Simulation summary

| Formula | Symmetry | Method | Formation energy [eV per atom] |
|---|---|---|---|
| RbGaP4O12 | C2/m | DFT-r2SCAN | -2.34 |
| Ca6LaTe8 | Fm-3m | r2SCAN+rVV10 | -1.77 |
| Y4BCl6 | Pbam | r2SCAN+rVV10 | -2.15 |
| CoMn4O8 | C2/m | r2SCAN+U | -1.76 |
| K3Ca2PaS6 | C2/m | r2SCAN+rVV10 | -2.02 |
| Sc2Co3Ga9 | C2/c | DFT-r2SCAN | -0.43 |
| Ag3CoCl2F6 | P-1 | r2SCAN+U | -1.36 |
| Sc7PS5 | Cmcm | DFT-r2SCAN | -1.89 |
| NdNi5Sn | P63/mmc | DFT-r2SCAN | -0.29 |
| HfPd3Pt4 | Immm | DFT-r2SCAN | -0.54 |
| Ba12RhAu5 | C2/m | r2SCAN+rVV10 | -0.47 |
| Ca2SiSe4 | Ama2 | r2SCAN+rVV10 | -1.53 |
| BaBiTeO6 | P312 | DFT-r2SCAN | -1.61 |
| Li2ZnSn | Fm-3m | DFT-r2SCAN | -0.26 |
| Hf3Cu2Ga4 | C2/m | DFT-r2SCAN | -0.47 |
| BaSr4Al9 | R-3m | DFT-r2SCAN | -0.30 |
| Fr2PtF6 | P-3m1 | DFT-r2SCAN | -2.36 |
| MgIr3B | R-3m | DFT-r2SCAN | -0.34 |
| RbHgTe | Imm2 | r2SCAN+rVV10 | -0.71 |
| La3Al | Pmmn | DFT-r2SCAN | -0.23 |
| RhPd4In5 | P4/mmm | DFT-r2SCAN | -0.55 |
| LaYTi2O6 | Pmc21 | r2SCAN+U | -3.57 |
| YMg16Al12 | R3m | DFT-r2SCAN | -0.07 |
| CaPdGa | P-62m | DFT-r2SCAN | -0.72 |
| Y3Sc7Ni4 | C2/m | DFT-r2SCAN | -0.19 |
| Y6Ru5In | Cmmm | DFT-r2SCAN | -0.36 |
| Sc4Ir5Ga | P4/mmm | DFT-r2SCAN | -0.99 |
| SrCeI4 | C2/c | r2SCAN+U | -1.79 |
| Sr2Pd4InGe3 | P-4m2 | DFT-r2SCAN | -0.71 |
| Hf2Mo4Ga3C3 | C2/c | DFT-r2SCAN | -0.43 |
| Rb2KZnBr5 | I4/mcm | r2SCAN+rVV10 | -1.69 |
| AgPtAuO4 | Imma | DFT-r2SCAN | -0.30 |